Relaxed structures from a DFT study of Si on Ti's site in a stack of amorphous HfO2 and amorphous SiO2 between TiN(001) electrodes with 1.7 more O per nm²

They can include metastable forms and reference structures, such as a clean host or a free molecule. Learned potentials proposed many of the starting structures, and made any amorphous part.

A periodic cell (Hf35N65O122Si25Ti64), relaxed in r2SCAN:
311
Lattice="10.79 0 0 0 10.79 0 -0.2897 2.055 31.5144" pbc="T T T"
N 10.559 1.13 0.004
N 1.419 3.578 0.003
N 5.53 4.407 0.039
N 0.56 7.715 0.018
N 2.238 10.211 0.045
N 6.378 0.282 0.06
N 3.931 1.936 0.061
N 8.052 2.726 0.117
N 9.697 5.265 0.088
N 7.182 6.876 0.082
N 4.683 8.538 0.07
N 8.858 9.393 0.051
Ti 4.309 10.622 0.092
Ti 5.957 2.321 0.176
Ti 3.486 4.004 0.156
Ti 0.998 5.684 0.151
Ti 5.112 6.481 0.156
Ti 2.646 8.132 0.154
N 8.47 0.672 2.108
Ti 10.547 1.085 2.084
N 1.809 1.505 2.092
Ti 3.855 1.891 2.143
N 5.973 2.327 2.14
N 10.126 3.164 2.101
Ti 1.363 3.531 2.139
N 3.47 3.992 2.134
N 7.627 4.816 2.114
Ti 9.67 5.24 2.134
N 0.974 5.654 2.122
Ti 3.049 6.07 2.135
N 5.138 6.487 2.133
Ti 7.244 6.905 2.15
N 9.28 7.323 2.107
Ti 0.516 7.758 2.148
N 2.629 8.153 2.129
N 6.805 8.978 2.106
Ti 8.871 9.403 2.117
N 0.147 9.817 2.084
Ti 2.203 10.259 2.124
N 4.307 10.635 2.133
Ti 6.407 0.252 2.153
Ti 8.108 2.744 2.15
Ti 5.585 4.409 2.179
Ti 4.735 8.581 2.164
N 10.535 1.095 4.245
Ti 5.966 2.326 4.244
N 1.393 3.577 4.241
Ti 3.472 3.999 4.244
Ti 7.637 4.816 4.24
N 9.688 5.239 4.242
Ti 0.981 5.664 4.218
Ti 5.128 6.485 4.239
N 0.568 7.741 4.238
Ti 2.644 8.144 4.243
N 8.875 9.39 4.226
Ti 8.462 0.69 4.302
Ti 1.811 1.506 4.3
N 3.88 1.92 4.269
N 8.044 2.752 4.262
Ti 10.108 3.165 4.303
N 5.563 4.411 4.256
N 3.055 6.073 4.262
N 7.217 6.892 4.261
Ti 9.285 7.306 4.293
N 4.729 8.561 4.255
Ti 6.812 8.975 4.253
Ti 0.153 9.81 4.266
N 2.225 10.229 4.27
Ti 4.306 10.642 4.254
N 6.39 11.044 4.251
N 5.961 2.328 6.349
N 3.461 4.003 6.343
Ti 5.542 4.411 6.336
Ti 9.695 5.248 6.34
N 5.143 6.486 6.333
Ti 0.576 7.747 6.331
Ti 4.733 8.556 6.34
Ti 8.897 9.39 6.335
N 8.458 0.674 6.383
Ti 10.54 1.079 6.385
N 1.807 1.511 6.391
Ti 3.878 1.933 6.428
Ti 8.033 2.747 6.36
N 10.106 3.165 6.397
Ti 1.376 3.589 6.352
N 0.977 5.665 6.365
Ti 3.077 6.079 6.413
Ti 7.201 6.897 6.366
N 9.292 7.315 6.383
N 2.652 8.153 6.354
N 6.813 8.972 6.4
N 0.159 9.81 6.386
Ti 2.222 10.222 6.415
N 4.307 10.634 6.379
Ti 6.385 11.031 6.351
N 7.629 4.816 6.531
Ti 8.447 0.588 8.43
Ti 1.762 1.561 8.45
Ti 5.921 2.313 8.414
Ti 10.14 3.224 8.437
Ti 3.388 4.014 8.394
N 5.684 4.439 8.361
N 9.585 5.207 8.414
Ti 5.153 6.517 8.395
N 0.576 7.74 8.448
Ti 2.663 8.142 8.431
N 4.776 8.565 8.423
N 8.889 9.381 8.427
Ti 4.374 10.567 8.396
N 3.861 1.925 8.55
N 1.351 3.63 8.476
Si 7.594 4.768 8.536
Ti 0.938 5.696 8.458
N 3.076 6.073 8.548
N 7.253 6.745 8.527
Ti 9.352 7.316 8.452
Ti 6.821 9.07 8.512
Ti 0.129 9.758 8.468
N 6.382 11.049 8.489
N 10.518 1.101 8.574
N 7.99 2.888 8.572
N 2.267 10.222 8.725
O 7.598 4.767 10.294
O 8.492 0.716 10.467
O 5.841 2.481 10.472
O 5.203 6.447 10.535
O 9.234 7.101 10.54
O 2.905 8.067 10.464
O 0.182 9.887 10.492
O 1.671 1.91 10.604
O 3.132 4.018 10.584
O 1.012 5.808 10.576
O 7.149 8.885 10.587
Hf 3.863 2.095 10.692
O 10.087 3.048 10.685
Hf 3.273 6.108 10.697
Hf 7.184 6.822 10.723
Hf 7.782 2.744 10.893
Hf 2.155 9.793 11.034
Hf 10.598 1.002 11.072
O 3.966 10.837 11.223
Hf 1.025 3.938 11.394
Hf 10.483 7.064 12.03
Hf 7.907 10.148 12.023
O 1.373 8.188 12.404
O 6.811 1.133 12.472
O 1.309 11.099 12.497
O 10.485 5.043 12.627
O 2.624 5.513 12.635
O 9.416 1.099 12.698
O 9.357 8.812 12.737
O 3.882 2.147 12.752
O 7.938 3.504 12.79
O 7.153 6.645 12.821
O 6.12 9.506 12.921
O 5.078 4.488 13.14
Hf 4.92 11.182 13.191
O 1.403 3.142 13.433
Hf 6.827 4.839 13.816
Hf 2.316 7.178 13.847
O 4.169 7.72 13.832
Hf 3.38 3.914 13.963
Hf 8.044 1.765 14.077
O 10.474 6.983 14.186
Hf 6.131 7.918 14.173
Hf 1.822 1.065 14.296
O 3.342 10.386 14.274
O 8.215 10.422 14.395
Hf 10.626 4.762 14.618
Hf 9.808 8.993 14.747
O 5.94 11.644 14.936
O 9.658 2.961 15.025
O 1.781 5.499 15.044
O 0.192 10.738 14.997
O 3.496 2.105 15.1
O 6.764 3.242 15.162
O 6.057 6.177 15.22
O 1.73 8.396 15.388
O 8.54 5.208 15.479
O 7.996 8.132 15.465
O 4.206 4.274 15.81
O 5.52 9.099 15.768
Hf 3.53 9.228 16.097
O 8.185 1.473 16.219
O 1.255 2.031 16.217
Hf 5.098 2.303 16.263
Hf 7.123 10.338 16.259
O 3.476 7.06 16.51
Hf 10.24 1.131 16.553
O 10.312 7.927 16.692
Hf 8.203 3.522 16.757
O -0.073 5.354 16.75
Hf 1.394 6.833 16.813
Hf 4.999 5.748 16.863
Hf 8.627 6.734 16.903
O 9.165 10.126 16.947
O 3.124 10.891 16.963
O 6.219 3.918 17.51
O 6.082 11.617 17.527
O 9.866 2.802 17.715
O 6.718 6.794 17.696
Hf 2.228 1.599 17.979
O 4.086 2.57 18.107
O 0.494 11.085 18.116
O 1.468 8.477 18.19
O 6.974 9.366 18.155
O 8.655 4.986 18.262
Hf 10.3 9.239 18.402
O 4.131 9.005 18.526
Hf 0.053 4.32 18.592
O 1.602 5.798 18.618
O 4.463 6.241 18.759
O 9.13 7.477 18.981
O 1.476 3.127 19.067
Hf 5.735 7.959 19.063
O 7.527 2.142 19.191
Hf 5.808 3.094 19.312
Hf 7.024 11.011 19.339
Hf 2.519 9.196 19.719
O 8.995 10.347 19.922
O 2.716 11.34 19.872
Hf 2.937 5.748 20.106
Hf 8.401 5.947 20.122
O 5.316 12.028 20.143
O 0.446 9.322 20.384
O 10.144 4.796 20.544
O 7.026 4.337 20.557
O 4.568 4.501 20.622
O 6.297 6.693 20.626
O 6.293 9.401 20.615
O 3.06 7.6 20.699
Si 3.909 11.72 20.897
Si 10.006 10.049 21.186
Si 5.87 5.25 21.282
O 1.712 5.141 21.562
O 4.125 10.269 21.633
O 3.73 2.155 21.934
O 10.559 11.344 21.939
Si 0.284 4.548 21.952
O 8.402 6.249 22.042
Si 5.673 9.831 22.043
O 0.377 2.981 22.297
O 9.289 9.082 22.274
O 6.516 11.142 22.516
O 5.739 5.202 22.872
Si 0.435 1.553 23.012
O 5.631 8.747 23.225
O 10.358 5.196 23.251
O 1.967 11.898 23.338
Si 3.356 1.9 23.522
O 6.559 2.803 23.508
Si 8.918 5.902 23.52
O 0.642 8.484 23.609
Si 9.815 8.663 23.766
Si 6.219 12.05 23.852
O 3.186 9.212 24.032
Si 6.4 4.321 24.082
O 4.615 11.862 24.133
O 7.865 4.966 24.338
O 9.122 7.308 24.286
O 10.488 12.22 24.442
O 3.181 3.197 24.461
Si 4.612 8.575 24.473
Si 1.755 8.898 24.718
O 4.331 7.014 24.791
O 9.538 9.825 24.845
O 7.087 11.488 25.05
O 5.4 4.272 25.358
O 1.239 10.225 25.463
Si -0.224 10.931 25.452
Si 3.851 3.926 25.77
O 1.957 7.669 25.759
O 5.138 9.204 25.869
Si 3.292 6.798 26.045
O 2.968 5.244 26.066
Si 7.16 11.583 26.677
O 10.251 11.364 26.94
O 7.872 2.21 26.971
O 3.763 3.134 27.16
O 7.868 10.207 27.152
O 5.626 11.731 27.193
O 4.003 7.38 27.389
Si 4.917 8.733 27.436
O 8.198 4.809 27.606
O 8.664 7.496 27.619
O 1.701 12.454 27.639
O 10.178 3.02 27.835
Si 8.577 3.267 27.991
Si 0.121 12.376 28.031
Si 7.904 8.882 28.117
O 6.315 8.472 28.157
O 4.162 9.9 28.29
Si 2.83 2.559 28.376
Si 8.523 6.124 28.541
Si 5 11.281 28.618
O 3.928 12.398 29.211
O 2.092 3.525 29.413
O 9.794 5.641 29.448
O 8.089 2.906 29.483
O 8.667 9.288 29.477
O -0.087 11.804 29.502
O 7.335 6.504 29.577
O 6.236 11.06 29.589
Ti 8.143 2.769 31.307
Ti 1.606 3.573 31.287
Ti 9.886 5.261 31.268
Ti 8.947 9.348 31.287
Ti -0.131 11.832 31.347
Ti 7.29 6.837 31.394
N 2.767 8.124 31.502
Ti 6.497 11.044 31.452
